DFT results

compound  space group  system  method  remark  ¹¹⁵In isotropic hyperfine constant [MHz]  axial component of the ¹¹⁵In hyperfine tensor, (A∥ − a_iso)/2 [MHz]
InGaZnO4  P2/m, monoclinic  native O interstitial, Ga and Zn ordered in rows, charge +1, spin 1/2, about Cs symmetry, nucleus: In with 6 O at 2.16 to 2.24 Å, 4.64 Å from the atom with the most spin  PBEsol on HSE06 geometries  the state is in doubt; the isotropic part lacks core polarization  -20.4  -0.01
bixbyite In2O3  Ia-3  F on O's site next to interstitial F, charge +1, spin 1/2, about C1 symmetry, nucleus: In with 6 O at 2.08 to 2.26 Å, 2.16 Å from the atom with the most spin  DD-PBE0 on HSE06 geometries  the isotropic part lacks core polarization  -184  -5.44